Calculated properties

When K3NiO2 in P42/mnm is calculated with DFT (PBEsol), the magnetic moment is 0.17 Bohr magnetons per atom.
When Co<sub>2</sub>Nb in P6<sub>3</sub>/mmc ((10-10) biaxial strain, ε = -4.5%) is calculated with AM05, the magnetic moment is 0.28 Bohr magnetons per atom.